{"formula": "Li2TcGaH6", "sg": "No. 8", "xc": "r²SCAN+SOC", "valence spin splitting [meV]": 10, "valence spin splitting coefficient α [eV Å]": 0.06, "conduction spin splitting [meV]": 10, "conduction spin splitting coefficient α [eV Å]": 0.11}